DFT results

HfZr3N4 (Pm-3m) was studied in PET-OMat-S (machine-learned potential), where its average volume per atom equals 12.0 Å^3/atom. CdSnO₃ (cadmium metastannate) (C2/m) was studied in DFT-PBEsol, where its unit cell dimension b equals 3.244 angstrom, its lattice parameter c equals 7.371 angstrom, its density ρ equals 6.808 g/cm³, its mean nearest-neighbour (NN) spacing equals 2.052 angstrom, its β (conventional cell) equals 106.6 deg and its Sn–neighbour distance averaged over the 6 closest atoms equals 2.102 angstrom. Experiment gives CdSnO3 (perovskite type, Pnma) a density of 7.615 g/cm³ (X-ray cell volume). Within DFT-PBE, the (001) surface of reidite (ZrSiO4) (I41/a) (5.2 Å film) is found to have an ionization energy of 7.44 eV. Within DFT (LDA), a freestanding sheet of Sn₂Ge₂P₂IBr (remark: doubtful: it includes the strain energy of another functional's geometry) is found to have a mixing energy relative to isostructural SnGePI and SnGePBr sheets of 1.047 meV atom⁻¹.